Computed values

Q: What does r2SCAN+rVV10 give for C16H30Al2N2O2 [P-1]?
A: The C 2p PDOS per atom integrated over occupied states is 3.0, the occupied C 2p band center relative to the valence band maximum is -4.58 eV, the O 2p PDOS per atom integrated over occupied states is 4.8 and the occupied O 2p band center relative to the valence band maximum is -4.48 eV.

Q: What does r2SCAN give for La3FeC3 [Cmcm]?
A: The g(EF) is 0.33 per eV per atom.